Calculated properties

At the r2SCAN level, nitrogen in an interstitial position in MoP (molybdenum phosphide) in P-6m2, No. 187 (N2 partial pressure of 1 bar, provided no compound precipitates) (remark: not checked against measurements) shows a log₁₀ solubility of N (N/host atomic ratio) at 100 °C of -38.7, a log₁₀ solubility of N (N/host atomic ratio) at 400 °C of -23.6 and a log₁₀ solubility of N (N/host atomic ratio) at 800 °C of -16.5.